Calculated properties

At the transition-state theory on HSE06-D3(BJ)//r2SCAN+rVV10 level, the reaction [C6H5N]H* + Ru(EtCp)2 → [C6H5N]Ru(EtCp)* + EtCpH (Ru(EtCp)2 = bis(ethylcyclopentadienyl)ruthenium) at a full inhibitor layer of aniline (bound by aniline → C6H6N* + H*; 1.4 per nm²) on dried a-SiO2 substrate with strained Si exposed at the surface and free OH at 1.4 groups/nm² (in-plane cell area 1.45 nm², pressure of the gas 10 Pa) (remark: not checked against measurements; one patch of a glass that a learned potential made; the slab has a lower form; with estimated vibrations) shows an Arrhenius Ea of the reaction from the adsorbed state at 250 °C of 3.14 eV, a log10 of the first-order rate constant for reaction of the adsorbed species, in s⁻¹, at 250 °C of -19.2, a log10 of the rate constant of the reverse reaction in s⁻¹ at 250 °C of 3.9 and a log10 of the reaction probability per surface collision at 250 °C of -28.3.
At the transition-state theory on HSE06-D3(BJ)//r2SCAN+rVV10 level, the reaction [C3H7O]* + Hf(NMe2)4 → NMe2* + [C3H7O]Hf(NMe2)3 (Hf(NMe2)4 = tetrakis(dimethylamido)hafnium) at a full inhibitor layer of isopropanol (bound by iPrOH + OH* → C3H7O* + H2O; 5.0 per nm²) on a-HfO2 slab with 6.7 surface OH per nm² (in-plane cell area 1.19 nm², pressure of the gas 10 Pa) (remark: not checked against measurements; from a constrained structure, not a true saddle; one patch of a glass that a learned potential made; the top may be a constrained point on the way into the layer; with estimated vibrations) shows an Arrhenius Ea of the reaction from the adsorbed state at 250 °C of 2.84 eV, a log10 of the first-order rate constant for reaction of the adsorbed species, in s⁻¹, at 250 °C of -19.9, a log10 of the rate constant of the reverse reaction in s⁻¹ at 250 °C of -7.2 and a log10 of the reaction probability per surface collision at 250 °C of -32.6.
At the transition-state theory on r2SCAN+rVV10 level, the reaction CCTBA → Co2(CO)5(C6H10)* + CO* (CCTBA = dicobalt hexacarbonyl tert-butylacetylene) at a full inhibitor layer of aniline (bound by aniline → C6H6N* + ½ H2; 5.4 per nm²) on clean Cu(111) surface (in-plane cell area 1.48 nm², pressure of the gas 10 Pa) (remark: not checked against measurements; a structure isn't fully relaxed; a surface atom is drawn up, over an unknown barrier; from a constrained structure, not a true saddle; its electronic state is in doubt; with estimated vibrations) shows an Arrhenius Ea of the reaction from the adsorbed state at 250 °C of 2.06 eV, a log10 of the forward prefactor in s⁻¹ at 250 °C, with the adsorbed state as the initial state of 14.6, a log10 of the first-order rate constant for reaction of the adsorbed species, in s⁻¹, at 250 °C of -5.3 and a log10 of the forward turnover frequency in s⁻¹ at 250 °C, neglecting the reverse reaction of -14.7.
At the transition-state theory on optB88-vdW//r2SCAN+rVV10 level, the reaction ZnEt2 → ZnEt* + Et* (ZnEt2 = diethylzinc) at a full inhibitor layer of aniline (bound by aniline → C6H6N* + ½ H2; 4.5 per nm²), less one molecule per cell, on bare TiN(100) (1.78 nm² cell, gas at 10 Pa) (remark: not checked against measurements; its electronic state is in doubt; with estimated vibrations) shows an Arrhenius Ea of the reaction from the adsorbed state at 250 °C of 0.65 eV, a log10 of the first-order rate constant for reaction of the adsorbed species, in s⁻¹, at 250 °C of 7.0 and a log10 of the forward turnover frequency in s⁻¹ at 250 °C, neglecting the reverse reaction of 2.5.